DFT results

[r2SCAN+D3(BJ)] C6H5ClN2 in P-1, #2 (remark: doubtful): electron effective mass = 8.33 m₀
[r2SCAN-L] delafossite ScCuO2 in R-3m, +1.5% biaxial strain in the (0001) plane (remark: doubtful): hole effective mass (harmonic mean over directions) = 1.036 m₀
[DFT (r2SCAN)] Nb4Ru5Ag in C2/m, #12: a-axis length = 14.55 angstrom, lattice parameter b = 4.240 angstrom, cell length c = 5.427 angstrom, density ρ = 10.38 g cm⁻³, ⟨dNN⟩ = 2.630 angstrom, conventional unit cell angle β = 109.7 degrees
[hybrid DFT (HSE06)] BaSb3 in P2_1/c, #14, -3.6% biaxial strain in the (001) plane, other dimensions held: ⟨dNN⟩ = 2.970 angstrom, shortest Ba–neighbor distance in the first coordination shell = 3.477 angstrom, maximum first-shell bond length around barium = 3.767 angstrom
[PET-MAD-S 1.6 (machine-learned potential)] Ba2SrWSe6 in C2/m, #12 (remark: without LO-TO splitting): ω_max(Γ) = 256 1/cm
[DFT (PBEsol)] MgCd2Sn2S5 in R-3m: lowest optical phonon frequency at Γ (imaginary shown as negative) = 50.95 1/cm
[DFT (PBEsol)] Mn2O3 in R-3: formation enthalpy = -1.70 eV atom⁻¹; vs experimental value: Mn2O3 (phase not stated): formation enthalpy = -232 kcal/mol (298 K)
[DFT (PBEsol)] GaAl3P4 in Amm2: atomic volume = 20.4 Å³/atom
[DFT (r2SCAN)] MgZnO2 in Cm, #8, +1.6% biaxial strain in the (001) plane, other dimensions held: electron effective mass = 0.29 m₀
[DFT (PBEsol)] Pb4Sn3S6Se in Cm, at 2 GPa: maximum first-shell bond length around tin = 2.940 angstrom, ΔV/V = -3.229 %
[revTPSS] Mg4RuAg3 in P4/mmm: formation enthalpy = -0.08 eV atom⁻¹
[rVV10] C6Cl2N2S4 in P2_1/c, #14, +1.2% biaxial strain in the (001) plane: electron effective mass = 1.50 m₀